Task: estimate the optB86b-vdW on r2SCAN geometries result for Ni on W's site in W2C (P-31m) (rich limits set by the pure elements or spontaneous vacancies, ignoring other compounds) (remark: not checked against measurements).
Answer: defect formation energy of dissolved Ni, W-rich chemical potentials, bulk Ni reference 0.61 eV and defect formation energy of dissolved Ni, C-rich chemical potentials, bulk Ni reference 0.53 eV

Q: What does r2SCAN-D4//ωB97X-D3(BJ) give for the gas-phase dissociative electron attachment e⁻ + TeO2Cl → TeOCl + O⁻ (remark: not checked against measurements)?
A: The thermochemical onset at 0 K is 1.05 eV.

Q: What does r²SCAN give for Si substituting for Cu at the (211) twin boundary in θ-CuAl2 (substituting for Cu 0.5 Å from the boundary plane, one solute atom per 0.74 nm²) (remark: not checked against measurements)?
A: The solute segregation energy, referenced to a substitutional site in bulk CuAl2 (negative values favour segregation) is 0.02 eV.

Q: What does ωB97M-V//ωB97X-D3(BJ) give for the dissociative attachment process e + Sc(SiH3)Cl2 → Cl⁻ + Sc(SiH3)Cl in the gas phase (remark: not checked against measurements; unsure, as CCSD(T) disagrees)?
A: The thermochemical onset at 0 K is 1.53 eV.

Task: estimate the PBEsol on HSE06 geometries result for a Si dangling bond (backed by two Si and one O) (charge 0; spin moment 1 μB; 0.8 Å into the Si from the interface; nearest its centre are Si at 0.0 Å, O at 1.6 Å and Si at 2.3 Å) in a stack of SiO2 on (001)-oriented Si with 1.5% compressive biaxial strain applied (remark: atoms' shifts narrowly missed their lab check; one small model of the interface).
Answer: defect-induced initial-state Si 2p core-level shift for one atom 0.0 Å from the defect center 0.34 eV, defect-induced initial-state O 1s core-level shift for one atom 1.6 Å from the defect center 0.22 eV, initial-state Si 2p BE shift due to the defect for the atom with the lower of 2 distinct values 2.3 Å from its center -0.01 eV, defect-induced chemical shift of the silicon 2p binding energy (initial state, one atom, higher-valued of 2 environments at 2.3 Å from the defect centre) 0.16 eV, defect-induced initial-state O 1s core-level shift for one atom 3.0 Å from the defect center 0.10 eV and defect-induced initial-state Si 2p core-level shift for one atom 3.2 Å from the defect center 0.08 eV

Q: What does r2SCAN + T-matrix and Boltzmann transport give for Al on Hf's site in monoclinic HfO2 (P21/c) (charge -1, no free-carrier scattering, 1e20 defects/cm³, 300 K, relaxation-time approximation) (remark: this method missed its lab check on dopants that give free carriers; the defect's scattering is probably a little low; the host's anharmonic force constants fit less well than usual)?
A: The frequency at which the cumulative κL reaches 50% of its total is 2.1 THz and the phonon mean free path (MFP) at which cumulative κ reaches 50% of the total is 41 nm.

Task: estimate the transition-state theory on optB88-vdW//r2SCAN+rVV10 result for the reaction WF5* + H2 → WHF4* + HF on amorphous Al2O3 at 7.2 OH per nm² with surface O-WF5* formed via O-H* + WF6 → O-WF5* + HF (10 Pa gas pressure, 1.11 nm² cell) (remark: not checked against measurements; one patch of a glass that a learned potential made; the precursor's own reaction is doubtful; the slab has a lower form).
Answer: Arrhenius activation energy at 250 °C, relative to the adsorbed state 1.77 eV, log k (base 10, k in s⁻¹) for the surface reaction from the adsorbed state at 250 °C -6.1, log kb (base 10, backward reaction, s⁻¹) at 250 °C 5.4, Ea for desorption of the gaseous product (Arrhenius, 250 °C) 0.76 eV, decadic logarithm of the rate constant for release of the gaseous product from the surface in s⁻¹ at 250 °C 8.5 and log10 of the fraction of impinging molecules that react at 250 °C -19.3

Q: What does scalar-relativistic LDA give for an isolated neutral Fe–Re atom pair (lowest state found, E(AB) − E(A) − E(B)) (remark: not checked against measurements)?
A: The interaction potential at an internuclear distance of 0.7 Å is 690.6 eV, the interaction potential at an internuclear distance of 0.8 Å is 381.8 eV and the interaction potential at an internuclear distance of 0.9 Å is 216.8 eV.